Compound & Space group & Case & Method & Remark & Result \\
\hline
β-Si$_{3}$N$_{4}$ & No. 176 & cadmium-for-silicon substitution (Cd$_{\mathrm{Si}}$), total magnetization (μB): 2 for q = 0, 1 for q = -1 & DD-r2SCAN & the spin is unsure & mass-weighted structural difference ΔQ = (Σ m$_{i}$ ΔR_i²)^½ between charge states 0 and -1 1.46 amu^½ Å; maximum ionic displacement between the 0 and -1 charge states 0.10 Å \\
monoclinic HfO2 & P21/c & Ir on Hf's site, net spin 3 μB at charge +2 and 2 μB at charge +1, in a metastable form at charge +1 & DD-r2SCAN & the spin is unsure & mass-weighted structural difference ΔQ = (Σ m$_{i}$ ΔR_i²)^½ between charge states +2 and +1 2.00 amu^½ Å; maximum ionic displacement between the +2 and +1 charge states 0.16 Å \\
quartz (SiO$_{2}$) & No. 154 & hydrogen–magnesium defect pair (H$_{\mathrm{i}}$–Mg$_{\mathrm{Si}}$), total magnetization (μB): 1 for q = +2, 0 for q = +1 & DD-r2SCAN & it has rearranged away from the named sites; the same atoms are lower as another defect & mass-weighted structural difference ΔQ = (Σ m$_{i}$ ΔR_i²)^½ between charge states +2 and +1 2.76 amu^½ Å; maximum ionic displacement between the +2 and +1 charge states 0.30 Å \\